With rev-vdW-DF2//r2SCAN+rVV10, we obtain for the etch step *MoCl2 + *Cl → MoCl3(g) (the Mo is an adatom, and takes Cl from the terrace) on Mo(110) with its terrace covered by 3.6 Cl per nm² (1.12 nm² cell) (remark: not checked against measurements; a higher saddle may lie on the way; other bonds change too; the open-shell product is less sure) an overall barrier (largest rise from any state to a later one, desorption included) of 6.10 eV.

Calculations on the etch step *TiF2 + *O + HF(g) + HF(g) → *TiF2-F + *O-H + HF(g) (HF splitting its H-F bond over TiF2 and O, with a second HF as the proton's relay) on fluorinated rutile TiO2(110), with 5.2 terminal F and 5.2 bridging F per nm² (at a site where one Ti atom starts bonded to O at 1.86, O at 1.90, O at 1.90, O at 2.02, F at 1.97, F at 1.97 Å, 1.15 nm² cell) with rev-vdW-DF2//r2SCAN+rVV10 (remark: not checked against measurements; a better way to the gas may need less; sensitive to the slab's thickness; the surface is metastable, as it has a lower form) yield an overall barrier (largest rise from any state to a later one, desorption included) of 1.16 eV.

Calculations on O out-diffusion at the Si-terminated C54-TiSi2(111) surface (axes a < b < c, 1.5 O atoms/nm², from its most stable site 2.15 to 4.3 Å deep to that up to 2.15 Å deep) with RPBE on rescaled rev-vdW-DF2 geometries (remark: not checked against measurements; the clean surface is partly reconstructed) yield an overall barrier (without zero-point energy) of 0.46 eV.

With HSE06-D3(BJ)//r2SCAN+rVV10, we obtain for the reaction O-H* + O-SiH2(NHtBu)* → (O)2SiH2* + tBuNH2 (later ligand exchange; following O-H* + SiH2(NHtBu)2 → O-SiH2(NHtBu)* + tBuNH2; the grafted Si is bonded to one O of the surface) on amorphous InGaZnO4 surface with an OH density of 6.9 nm⁻² (1.16 nm² cell) (remark: r2SCAN+rVV10 missed its lab check on barriers; may be largely strain; one patch of a glass that a learned potential made; other bonds change too; the saddle covers only part of the step) an overall barrier (largest rise from any state to a later one, desorption included) of 1.33 eV.

Calculations on the reaction H(g) + H* → H2(g) (abstraction by a radical) at a surface Ga atom on GaN (0001) face covered with adsorbed hydrogen (H on three top atoms in four, 1.05 nm² cell) with rev-vdW-DF2//r2SCAN+rVV10 (remark: r2SCAN+rVV10 missed its lab check on barriers; no saddle was found) yield an overall barrier (largest rise from any state to a later one, desorption included) of 0.17 eV.

With BEEF-vdW on rescaled rev-vdW-DF2 geometries, we obtain for outward diffusion of H at the ferromagnetic Ni(111) surface (2.1 H atoms/nm², from its most stable site up to 2.15 Å deep to that on the surface) an overall barrier (without zero-point energy) of 0.09 eV.

Calculations on inward diffusion of F at the Si-terminated CoSi2(111) surface (the most weakly bound atom of an adsorbed layer of 4.0 F atoms/nm² (2 per cell), with the others left on the surface, from its most stable site on the surface to that up to 2.58 Å deep) with RPBE on rescaled rev-vdW-DF2 geometries (remark: not checked against measurements; the thin clean slab is slightly more stable with its upper planes slid) yield an overall barrier (without zero-point energy) of 4.67 eV.

Calculations on migration of the C atom from a deeper site toward the Si-terminated (10-12) surface of NbSi2 (1.0 C atoms/nm², from its most stable site up to 2.15 Å deep to that on the surface) with r2SCAN+rVV10 on rescaled rev-vdW-DF2 geometries (remark: not checked against measurements; a host atom moved far off its site) yield an overall barrier (without zero-point energy) of 0.68 eV.

With r2SCAN+rVV10 on rescaled rev-vdW-DF2 geometries, we obtain for inward transport of nitrogen atoms at the (111)-oriented iridium surface (the most weakly bound atom of an adsorbed layer of 5.2 N atoms/nm² (3 per cell), with the others left on the surface, from its most stable site up to 2.15 Å deep to that 2.15 to 4.3 Å deep) (remark: not checked against measurements) an overall barrier (without zero-point energy) of 3.16 eV.

Calculations on the etch step *RhBr + *Br → RhBr2(g) (the Rh is an adatom, and takes Br from the terrace) on Rh(111) with 1.0 Br per nm² on its terrace (0.99 nm² cell) with r2SCAN+rVV10 (remark: not checked against measurements; r2SCAN+rVV10's magnetism here may be an artefact; the open-shell product is less sure; the saddle may be that of another motion) yield an overall barrier (largest rise from any state to a later one, desorption included) of 5.01 eV.

Calculations on migration of the Cl atom from a deeper site toward the Al-terminated (100) surface of RuAl (1.4 Cl atoms/nm², from its most stable site 2.15 to 4.3 Å deep to that up to 2.15 Å deep) with RPBE on rescaled rev-vdW-DF2 geometries (remark: not checked against measurements; the saddle leads to a state with a displaced host atom) yield an overall barrier (without zero-point energy) of 0.70 eV.

Calculations on inward diffusion of N at the Al-terminated θ-CuAl2(001) surface (the most weakly bound atom of an adsorbed layer of 5.5 N atoms/nm² (4 per cell), with the others left on the surface, from its most stable site up to 2.15 Å deep to that 2.15 to 4.3 Å deep) with RPBE on rescaled rev-vdW-DF2 geometries (remark: not checked against measurements; a whole plane shifted sideways, so it may depend on the slab's size) yield an overall barrier (without zero-point energy) of 0.92 eV.

With HSE06-D3(BJ)//r2SCAN+rVV10, we obtain for the reaction 2 N (adatoms) → N2(g) (desorption of a group V dimer) at two adatoms in neighbouring hollows (bare N and bare N) on clean AlN(0001) with N adatoms (not counting the cost of moving one adatom there from the 2×2 pattern, 1.00 nm² cell) (remark: not checked against measurements; the products lie above the transition state; the saddle covers only part of the step) an overall barrier (largest rise from any state to a later one, desorption included) of 3.68 eV.

With r2SCAN+rVV10 on rescaled rev-vdW-DF2 geometries, we obtain for inward migration of hydrogen at the Al/Ir-terminated (110) surface of IrAl (2.0 H atoms/nm², from its most stable site up to 2.15 Å deep to that 2.15 to 4.3 Å deep) (remark: not checked against measurements) an overall barrier (without zero-point energy) of 0.84 eV.

With ωB97M-V//r2SCAN+rVV10, we obtain for the ligand transfer F* + AlCl(CH3)2 → Cl* + AlF(CH3)2, which hands Cl to a top Ga atom (originally bonded to 3 F and 2 O; already with 1 Cl in place of as many F) on fluorinated β-Ga2O3(010), with 11.6 F per nm² (1.37 nm² cell) (remark: r2SCAN+rVV10 missed its lab check on barriers; a higher saddle may lie on the way; other bonds change too; the ligand ends on another atom; the surface is metastable, as it has a lower form) an overall barrier (largest rise from any state to a later one, desorption included) of 1.49 eV.

Calculations on the ligand transfer F* + Hhfac → hfac* + HF, which hands hfac to a top Zr atom (originally bonded to 5 F and 3 O) on fluorinated monoclinic ZrO2(-111) surface at a F coverage of 18.0 nm⁻² (1.33 nm² cell) with r2SCAN+rVV10 (remark: this method missed its lab check on barriers; a lower path may exist; includes a rearrangement after desorption; the starting site has a lower form; the surface is metastable, as it has a lower form) yield an overall barrier (largest rise from any state to a later one, desorption included) of 1.20 eV.